Calculated properties

Cr2LaO8Y in #119 by r2SCAN+U → volumetric mass density 4.52 g/cm3